{"compound": "SrCa3Zn2", "space_group": "P4mm", "method": "r2SCAN meta-GGA", "resistivity times mean free path, ρλ (along c) [10⁻¹⁶ Ω m²]": 17.94}
{"compound": "BaAu2BP", "space_group": "I4mm", "method": "r2SCAN meta-GGA", "resistivity times mean free path, ρλ (along c) [10⁻¹⁶ Ω m²]": 147.4}
{"compound": "CaLa2Te3", "space_group": "P-3m1", "method": "r2SCAN meta-GGA", "resistivity times mean free path, ρλ (along c) [10⁻¹⁶ Ω m²]": 105.9}
{"compound": "SrAlPdGe2", "space_group": "I-4m2", "method": "GGA-PBEsol", "resistivity times mean free path, ρλ (along c) [10⁻¹⁶ Ω m²]": 27.03}
{"compound": "RhPdZnGa", "space_group": "P4mm", "method": "r2SCAN meta-GGA", "resistivity times mean free path, ρλ (along c) [10⁻¹⁶ Ω m²]": 20.21}
{"compound": "ScZr2Al", "space_group": "P4/mmm", "method": "r2SCAN meta-GGA", "resistivity times mean free path, ρλ (along c) [10⁻¹⁶ Ω m²]": 14.29}
{"compound": "Cu2Al3", "space_group": "I4/mmm", "method": "r2SCAN meta-GGA", "resistivity times mean free path, ρλ (along c) [10⁻¹⁶ Ω m²]": 8.083}
{"compound": "TiPtRhZn", "space_group": "I-4m2", "system": "fixed TiPtNiZn cell", "method": "GGA-PBEsol", "resistivity times mean free path, ρλ (along c) [10⁻¹⁶ Ω m²]": 5.426}